[r²SCAN+U] orthorhombic Cu2 La2 O5 in Pbam: energy of formation = -2.4 eV per atom
[DFT (r2SCAN)] trigonal ordered Sc0.5In1.5Ga3O6N in P3m1: energy of formation = -1.9 eV per atom